SrNbO3 in Pnma by r2SCAN, from the optical spectrum → plasma energy of the free electrons 4.66 eV